Formula  System  Method  Density of states within about 0.4 eV of the Fermi level [states/eV per atom]
CdI2-type PtSe2  neutral Pt_i, 27-atom simulation cell, -2% equibiaxial strain parallel to (0001)  PBE  0.353